thermal ALD cycle [RhCl(CO)₂]2/purge/CH₃CH₂OH/purge for Rh growth on Rh(111), doses: 10 Pa for 2 s then 100 Pa for 10 s, with 5 s purges; a mean-field microkinetic model on optB88-vdW//rev-vdW-DF2 (worse than guessing on published processes) (remark: this model missed its lab check; the model has no sink for the precursor's carbon, so any that stays limits growth; unlimited, CVD-like growth from an endless supply of gas, with solid C favoured); net growth per cycle (GPC) of Rh at 400 °C: 140 atoms/nm²
thermal ALD of RhSi on Si-terminated MnP-type RhSi(011) (axes b < a < c) from Rh(acac)3, then SiCl4, then H2, doses: 10 Pa for 2 s then 100 Pa for 10 s then 100 Pa for 10 s, with 5 s purges, acac: acetylacetonate; a mean-field microkinetic model on rev-vdW-DF2 (worse than guessing on published processes) (remark: this model missed its lab check; growth from the precursor alone may be false; the model has no sink for the precursor's carbon, so any that stays limits growth; no growth of RhSi, with solid C favoured; that may be false, as this functional puts deposition too far uphill); net growth per cycle (GPC) of Rh at 100 °C: 0.00 atoms/nm²; net growth per cycle (GPC) of Si at 100 °C: 0.00 atoms/nm²; net growth per cycle (GPC) of Rh at 200 °C: 0.00 atoms/nm²; net growth per cycle (GPC) of Si at 200 °C: 0.00 atoms/nm²